WMo₃Se₆Te₂ in Imm2, No. 44, neutral W antisite on the Se site (site 1 of 3), supercell of 24 atoms; PBE0 (remark: doubtful: the run may have ended in a false, metastable or unconverged electronic or spin state); computed widest gap near the Fermi level: 0.246 eV; computed gap between filled and empty levels: 0.000 eV
MoPt₃Ni₃ in P6₃/m, No. 176, (0001) surface, slab thickness = 4.3 Å; r2SCAN meta-GGA; work function: 5.24 eV
SnZrO₃ in R3̄, No. 148, neutral native Zr interstitial, supercell of 40 atoms; r2SCAN+rVV10; largest shift of a host atom: 2.308 Å
YHSe₂ in P2₁/m, No. 11, 2D form, 1L; r2SCAN+rVV10; ionization energy: 6.25 eV
MgZn3C4N8 in R-3m; DFT (PBEsol); elastic constant C33: 404.0 GPa; elastic constant C44: 8.31 GPa; highest zone-centre vibration of the computed cell: 2069 cm⁻¹; energy of mixing from MgCN2 and ZnCN2 in the R-3m structure: 1.126 meV/atom; Poisson's ratio (Hill average): 0.380
Ti₂Sn in P6₃/mmc, No. 194, substitutional Mg impurity at the Ti site (11-fold site), substituted fraction x = 1/24; HSE06 hybrid DFT; substitution energy: 1.18 eV
TiNb2Ge6 in C222; HSE06 hybrid DFT; energy of formation: -0.43 eV/atom
ErSeO₃Cl in Pnma, No. 62, (0 1 0) surface, slab thickness = 6.9 Å; TASK; net moment: 0.50 μB/atom
Mn₅Ge in Cmmm, No. 65; optB86b-vdW+SOC; net moment: 0.51 μB/atom
TiRhCoSn in F4̄3m, No. 216, (1 1 0) surface, slab thickness = 6.5 Å; rVV10 (remark: not the ground state); work function: 4.52 eV
Ir₃PtGa₄ in P4/mmm, No. 123, (1 1 0) surface, slab thickness = 10.3 Å; HISS; density of states within about 0.2 eV of the Fermi level: 0.238 states/eV per atom
IrIn₂O₆ in Pnnm, No. 58, neutral In vacancy, supercell of 36 atoms; DFT (PBEsol); density of states within about 0.4 eV of the Fermi level: 0.527 states/eV per atom
Ga₅Al₃Se₄S₄ in P3m1, No. 156, neutral Al antisite on the Ga site (site 2 of 5), supercell of 48 atoms; HSE06+D3(BJ); computed widest gap near the Fermi level: 1.598 eV; computed gap between filled and empty levels: 1.598 eV
In5AlAs3Sb3 in Pm, Zn substituting for In (site 4 of 5), 1 in 10; r2SCAN meta-GGA; lattice constant a: 7.664 Å; lattice constant b: 4.337 Å; lattice constant c: 10.84 Å; mean distance from the doped site to its 4 nearest neighbours: 2.557 Å; change in volume per atom: -2.217 %
HfFe₄Pt in F4̄3m, No. 216, neutral Hf vacancy, supercell of 24 atoms; PBEsol+DMFT; largest lasting moment of a d shell in the paramagnet: 1.860 μB; largest instantaneous moment of a d shell: 2.396 μB
Sc₅IrZn₄ in P4/mmm, No. 123; DFT (PBEsol); lowest optical phonon at the zone centre (negative if imaginary): 64.26 cm⁻¹